First-principles data

[PET-MAD-S 1.6 (machine-learned potential)] GeSe₄Sr₃ (Pm3̄m, cubic): volume per atom = 29 Å³/atom
[PBEsol] Hf₃S₈Ti (Cmmm, orthorhombic): volume per atom = 19 Å³/atom